DFT results

At the PET-OMAD-S (machine-learned potential) level, K2ZrTiO6 (Cm) shows a volume of 13.2 Å³ per atom.
According to PET-OMat-S (machine-learned potential), In4NSb3 (I222) (at 4 GPa) has a volume of 23.4 Å³ per atom.